| Crystal | Space group | System | Functional | Calculated E$_{g}$ (direct) [eV] |
|---|---|---|---|---|
| monoclinic Ba$_{2}$Bi$_{2}$O$_{2}$S$_{3}$ | C2/m | under biaxial strain of -0.75% in the (100) plane | HSE06 | 2.373 |
| Ba3Zr2PbO9 | P-3m1 | -2.25% biaxial strain in the (0001) plane, other dimensions held | PBEsol | 3.701 |